First-principles data

The reaction SiMe2Cl2 → SiC2H6* + Cl* + Cl* (SiMe2Cl2 = dichlorodimethylsilane) on clean tungsten (110) surface (surface cell area 1.13 nm², p = 10 Pa) was studied in transition-state theory on optB88-vdW//r²SCAN+rVV10 (remark: r2SCAN+rVV10 missed its lab check on sticking probabilities; with estimated vibrations), where its log10(r<sub>net</sub> / s⁻¹) per site at 150 °C, competing reactions neglected equals 2.6, its log10(r<sub>net</sub> / s⁻¹) per site at 250 °C, competing reactions neglected equals 2.1, its log10(r<sub>net</sub> / s⁻¹) per site at 350 °C, competing reactions neglected equals 1.8 and its log10(r<sub>net</sub> / s⁻¹) per site at 450 °C, competing reactions neglected equals 1.5.

Within transition-state theory on rev-vdW-DF2//r²SCAN+rVV10, the reaction Ru(cymene)(chd) → Ru(cymene)* + chd (with further changes of bonds; Ru(cymene)(chd) = (1,3-cyclohexadiene)(p-cymene)ruthenium) on amorphous SiO<sub>2</sub> with 4.1 OH/nm² (surface cell area 1.45 nm², p = 10 Pa) (remark: this method missed its lab check on sticking probabilities; a lower path may exist; one patch of a glass that a learned potential made; other bonds change too; the adsorbed product is no minimum; the products lie above the transition state; the saddle may be that of another motion; the slab has a lower form; with estimated vibrations) is found to have a log10(r<sub>net</sub> / s⁻¹) per site at 150 °C, competing reactions neglected of -11.5, a log10(r<sub>net</sub> / s⁻¹) per site at 250 °C, competing reactions neglected of -9.5, a log10(r<sub>net</sub> / s⁻¹) per site at 350 °C, competing reactions neglected of -8.3 and a log10(r<sub>net</sub> / s⁻¹) per site at 450 °C, competing reactions neglected of -7.5.

Within transition-state theory on optB88-vdW//r²SCAN+rVV10, the reaction O-H* + Ru(PhEt)(Et-chd) → O-Ru(PhEt)(Et-chd·H)* (Ru(PhEt)(Et-chd) = (1-ethyl-1,4-cyclohexadiene)(ethylbenzene)ruthenium) on hydroxylated m-ZrO<sub>2</sub>(-111), bridging OH coverage 4.5 nm⁻² (surface cell area 1.33 nm², p = 10 Pa) (remark: r2SCAN+rVV10 missed its lab check on sticking probabilities; a lower path may exist; the product can fall back, so it assumes a further step that takes 1 s; with estimated vibrations) is found to have a log10(r<sub>net</sub> / s⁻¹) per site at 150 °C, competing reactions neglected of -11.3, a log10(r<sub>net</sub> / s⁻¹) per site at 250 °C, competing reactions neglected of -12.0, a log10(r<sub>net</sub> / s⁻¹) per site at 350 °C, competing reactions neglected of -12.6 and a log10(r<sub>net</sub> / s⁻¹) per site at 450 °C, competing reactions neglected of -13.0.

The reaction Ru(PhEt)(Et-chd) → Ru(PhEt)* + Et-chd* (Ru(PhEt)(Et-chd) = (1-ethyl-1,4-cyclohexadiene)(ethylbenzene)ruthenium) at a full inhibitor layer of butanal (bound by butanal → C4H7O* + ½ H2; 3.8 per nm²) on bare Ru(0001) (1.57 nm² cell, gas at 10 Pa) was studied in transition-state theory on r²SCAN+rVV10 (remark: not checked against measurements; a surface atom is drawn up, over an unknown barrier; from a constrained structure, not a true saddle; its electronic state is in doubt; the final products' energy is unknown; the inhibitors move aside, over an unknown barrier; with estimated vibrations), where its log10(r<sub>net</sub> / s⁻¹) per site at 150 °C, competing reactions neglected equals -54.5, its log10(r<sub>net</sub> / s⁻¹) per site at 250 °C, competing reactions neglected equals -44.1 and its log10(r<sub>net</sub> / s⁻¹) per site at 350 °C, competing reactions neglected equals -37.1.

The reaction aniline → NHPh* + H* (by N-H scission, opening one of the surface's Si-N bonds) on a-Si<sub>3</sub>N<sub>4</sub> with an areal density of 4.3 per nm² for NH<sub>2</sub> and 4.3 per nm² for NH (surface cell area 1.16 nm², p = 10 Pa) was studied in transition-state theory on r²SCAN+rVV10 (remark: this method missed its lab check on sticking probabilities; its edge-sharing tetrahedra may be unusually reactive; one patch of a glass that a learned potential made; the adsorbed and transition states count from slightly different forms of the surface; the product can fall back, so it assumes a further step that takes 1 s; the slab has a lower form), where its log10(r<sub>net</sub> / s⁻¹) per site at 150 °C, competing reactions neglected equals -9.0, its log10(r<sub>net</sub> / s⁻¹) per site at 250 °C, competing reactions neglected equals -7.9, its log10(r<sub>net</sub> / s⁻¹) per site at 350 °C, competing reactions neglected equals -8.6 and its log10(r<sub>net</sub> / s⁻¹) per site at 450 °C, competing reactions neglected equals -9.2.

Within transition-state theory on optB88-vdW//r²SCAN+rVV10, the reaction C6H13S* + H2 → HexSH + H* at a full inhibitor layer of hexanethiol (bound by HexSH → C6H13S* + ½ H2; 6.1 per nm²) on clean copper (111) surface (surface cell area 1.48 nm², p = 10 Pa) (remark: r2SCAN+rVV10 missed its lab check on layers' densities and losses; a higher saddle may lie on the way) is found to have a log10(r<sub>net</sub> / s⁻¹) per site at 150 °C, competing reactions neglected of -14.5, a log10(r<sub>net</sub> / s⁻¹) per site at 250 °C, competing reactions neglected of -10.0, a log10(r<sub>net</sub> / s⁻¹) per site at 350 °C, competing reactions neglected of -7.2 and a log10(r<sub>net</sub> / s⁻¹) per site at 450 °C, competing reactions neglected of -5.5.

Within transition-state theory on rev-vdW-DF2//r²SCAN+rVV10, the reaction Si-H* + Ru(EtCp)2 → Si-Ru(EtCp)* + EtCpH (Ru(EtCp)2 = bis(ethylcyclopentadienyl)ruthenium) on 4H-SiC(0001):H (one Si–H bond per topmost Si) (surface cell area 0.98 nm², p = 10 Pa) (remark: this method missed its lab check on sticking probabilities; a lower path may exist; crowded by its periodic images; on the hexagonally stacked one of this polytype's two terraces; the saddle covers only part of the step; the saddle may be that of another motion) is found to have a log10(r<sub>net</sub> / s⁻¹) per site at 150 °C, competing reactions neglected of -33.1, a log10(r<sub>net</sub> / s⁻¹) per site at 250 °C, competing reactions neglected of -26.8, a log10(r<sub>net</sub> / s⁻¹) per site at 350 °C, competing reactions neglected of -22.6 and a log10(r<sub>net</sub> / s⁻¹) per site at 450 °C, competing reactions neglected of -19.5.

The reaction O-H* + CoCp2 → O-Co(C5H5)* + CpH (CoCp2 = bis(cyclopentadienyl)cobalt) on amorphous Al<sub>2</sub>O<sub>3</sub> with 7.2 OH/nm² (surface cell area 1.11 nm², p = 10 Pa) was studied in transition-state theory on r²SCAN+rVV10 (remark: this method missed its lab check on sticking probabilities; a spin crossing wasn't calculated; its electronic state is in doubt; one patch of a glass that a learned potential made; the slab has a lower form), where its log10(r<sub>net</sub> / s⁻¹) per site at 150 °C, competing reactions neglected equals -6.4, its log10(r<sub>net</sub> / s⁻¹) per site at 250 °C, competing reactions neglected equals -4.8, its log10(r<sub>net</sub> / s⁻¹) per site at 350 °C, competing reactions neglected equals -3.9 and its log10(r<sub>net</sub> / s⁻¹) per site at 450 °C, competing reactions neglected equals -3.4.

Within transition-state theory on rev-vdW-DF2//r²SCAN+rVV10, the reaction MoCl5 → MoCl4* + Cl* at a full inhibitor layer of butanoic acid (bound by nPrCOOH → C4H7O* + O* + ½ H2; 3.9 per nm²), less one molecule per cell, on clean molybdenum (110) surface (surface cell area 1.54 nm², p = 10 Pa) (remark: not checked against measurements; other bonds change too; with estimated vibrations) is found to have a log10(r<sub>net</sub> / s⁻¹) per site at 250 °C, competing reactions neglected of 4.1, a log10(r<sub>net</sub> / s⁻¹) per site at 400 °C, competing reactions neglected of 4.1 and a log10(r<sub>net</sub> / s⁻¹) per site at 550 °C, competing reactions neglected of 3.9.

The reaction O-H* + Hf(OtBu)4 → O-Hf(OtBu)3* + tBuOH (Hf(OtBu)4 = tetrakis(tert-butoxo)hafnium) at a full inhibitor layer of aniline (bound by aniline + OH* → C6H6N* + H2O; 4.2 per nm²), less one molecule per cell, on amorphous HfO2 with 6.7 OH per nm² (1.19 nm² cell, gas at 10 Pa) was studied in transition-state theory on HSE06-D3(BJ)//r²SCAN+rVV10 (remark: not checked against measurements; a surface atom is drawn up, over an unknown barrier; an unconfirmed saddle; crowded by its periodic images; one patch of a glass that a learned potential made; with estimated vibrations), where its log10(r<sub>net</sub> / s⁻¹) per site at 150 °C, competing reactions neglected equals -12.0, its log10(r<sub>net</sub> / s⁻¹) per site at 250 °C, competing reactions neglected equals -10.9 and its log10(r<sub>net</sub> / s⁻¹) per site at 350 °C, competing reactions neglected equals -10.1.

Within transition-state theory on ωB97M-V//r²SCAN+rVV10, the reaction O-H* + BCl3 → O-BCl2* + HCl on amorphous Si<sub>2</sub>N<sub>2</sub>O functionalized with NH<sub>2</sub> at 1.7/nm², OH at 3.4/nm² and NH at 3.4/nm² (surface cell area 1.18 nm², p = 10 Pa) (remark: r2SCAN+rVV10 missed its lab check on sticking probabilities; a lower path may exist; a proton moves first, over the path's highest saddle; includes a surface proton's move; its edge-sharing tetrahedra may be unusually reactive; one patch of a glass that a learned potential made; the adsorbed by-product has given its proton to another atom; the slab has a lower form) is found to have a log10(r<sub>net</sub> / s⁻¹) per site at 150 °C, competing reactions neglected of 4.4, a log10(r<sub>net</sub> / s⁻¹) per site at 250 °C, competing reactions neglected of 4.3, a log10(r<sub>net</sub> / s⁻¹) per site at 350 °C, competing reactions neglected of 4.3 and a log10(r<sub>net</sub> / s⁻¹) per site at 450 °C, competing reactions neglected of 4.2.

The reaction Ru(tmm)(CO)3 → C7H5O3Ru* + H* (by C-H scission; Ru(tmm)(CO)3 = tricarbonyl(trimethylenemethane)ruthenium) on clean cobalt (0001) surface (surface cell area 0.84 nm², p = 10 Pa) was studied in transition-state theory on optB88-vdW//r²SCAN+rVV10 (remark: r2SCAN+rVV10 missed its lab check on sticking probabilities; assumes that the H is carried off; the adsorbed molecule has a nearly broken bond; with estimated vibrations), where its log10(r<sub>net</sub> / s⁻¹) per site at 150 °C, competing reactions neglected equals 4.2, its log10(r<sub>net</sub> / s⁻¹) per site at 250 °C, competing reactions neglected equals 4.2, its log10(r<sub>net</sub> / s⁻¹) per site at 350 °C, competing reactions neglected equals 4.1 and its log10(r<sub>net</sub> / s⁻¹) per site at 450 °C, competing reactions neglected equals 4.1.